First-principles data

Ga4InBP6 (P3m1) by PBEsol → Debye temperature from elastic constants 421.7 K
AgLuS2 (C2) by PBEsol → formation energy -1.3 eV atom⁻¹
spinel In2CdO4 (Fd-3m), +1.2% biaxial strain in the (111) plane by PBEsol → elastic strain energy 2.824 meV atom⁻¹, average in-plane stress (σxx + σyy)/2 (tensile > 0) 2.692 GPa
TiFePt2 (Fmmm) by PBEsol+DMFT → calculated VBM–CBM gap 0.0 eV
InAl2GaTeSe3 (Cm) by HSE06+D3(BJ) → incompressibility 33 GPa
HfTiN2 (Pmma), on the lattice of HfMoN2 by r2SCAN → electron-phonon mass enhancement parameter λ 0.690, 300 K electron mean free path 3.516 nm
Pt8Ta3Hf (Immm) by r2SCAN → formation energy -0.9 eV atom⁻¹
Pt5W (P-62m), +3% uniaxial strain along [1-100], other dimensions held by optB88-vdW → N(E) within ~0.2 eV of EF 1.151 states/eV per atom, elastic strain energy 15.54 meV atom⁻¹, uniaxial normal stress (compression negative) 9.770 GPa
IrKSe2 (R3m) by MGGAC → calculated VBM–CBM gap 1.8 eV
Ag2SnSSe2 (Cmc21) by PET-OMat-S (machine-learned potential) → incompressibility 42 GPa
ZrLa2CaO6 (R3) by optB86b-vdW → formation energy -3.6 eV atom⁻¹
Ni2SnSb (P-6m2) by r2SCAN+rVV10 → formation energy -0.3 eV atom⁻¹
LaPO4 (I41/a) by r2SCAN+D3(BJ)-ATM → direction-averaged hole mass mh (harmonic mean) 2.583 mₑ
CdMgSeS (Pmm2), -2.25% biaxial strain in the (001) plane, other dimensions held by PBEsol → lowest zone-centre optic mode frequency (negative when imaginary) 39.24 1/cm
ZnBe3Se4 (P-43m) by r2SCAN+D3(BJ) → relative permittivity εr (electronic contribution, averaged over directions) 5.791, static refractive index n(0) averaged over directions 2.406, optical anisotropy Δn (ne − no) 0.000
MgCdO2 (P4/mmm) by AFQMC → E_coh 4.059 eV atom⁻¹